First-principles data

crystal	symmetry	method	result
ordered Mg0.5Zn0.5Se0.25Te0.75	Pm, #6	PBEsol	m_h* (harmonic average over directions) 0.279 mₑ
ordered Sc0.5In0.5N	P3m1, #156	PBEsol	E_f -0.95 eV atom⁻¹